Calculated properties

## trigonal MnCsO6At (P312, #149), neutral interstitial Cu atom, supercell size: 27 atoms, reference: pure elements
DFT (r2SCAN) results
defect formation energy: 2.0 eV

## trigonal Nb-Ru compound Nb2Ru (P-3m1, #164), neutral vacant Nb site (next to 2 Nb and 6 Ru), Ru-rich limit, 54-atom supercell
OFR2 results
remark: doubtful: it includes the strain energy of another functional's geometry
defect formation energy: 2.7 eV

## orthorhombic ordered Sn0.0625Ge0.9375 (Amm2, #38), neutral vacant Ge site (site 7 of 11), Sn-rich limit, 32-atom supercell
PET-OMat-S (machine-learned potential) results
defect formation energy: 1.6 eV

## tetragonal ordered W1.5Mo1.5Ni (P4mm, #99), neutral vacant W site (next to 4 Mo, 4 Ni and 4 W), supercell size: 32 atoms, reference: pure elements
optB86b-vdW results
remark: doubtful: it includes the strain energy of another functional's geometry
defect formation energy: 2.4 eV